Simulation summary

Compound, Space group, Functional, Result
ordered Hg0.5Zn0.5Se0.5Te0.5, Pmm2, DFT (PBE), volume 29.9 Å³/atom
AgAuS, Fddd, PBE+D3(BJ), computed band gap 0.27 eV